First-principles data

* ScInO<sub>3</sub> (scandium indium oxide) (R-3, No. 148): r²SCAN 2p orbital population per O atom (occupied states) 5.0, mean energy of the filled oxygen 2p states measured from the valence band edge -1.61 eV
* C<sub>6</sub>H<sub>4</sub>O<sub>2</sub>NCl (nitrochlorobenzene) (P-1, No. 2): r2SCAN+rVV10 m* of holes at 10° from the a-axis 4.0 m0, hole mass 10° off the (010) normal 9.3 m0, hole effective mass at 3° from the c* axis 21 m0
* Y11Rh4Zn9 (Cmmm): r²SCAN electric field gradient (EFG) V<sub>zz</sub> at rhodium nuclei 7.39 ×10²¹ V/m², quadrupole asymmetry parameter for rhodium 0.85
* La5YCo3 (C2/m): r²SCAN La 5d contribution to N(E<sub>F</sub>) in states per eV per La atom 0.72, La 4f contribution to N(E<sub>F</sub>) in states per eV per La atom 0.069, Y 4d contribution to N(E<sub>F</sub>) in states per eV per Y atom 0.60, Co 3d contribution to N(E<sub>F</sub>) in states per eV per Co atom 0.26